Calculated properties

formula, symmetry, method, bulk modulus [GPa]
C8H10BrN3O2, "Cc, No. 9", r²SCAN+rVV10, 20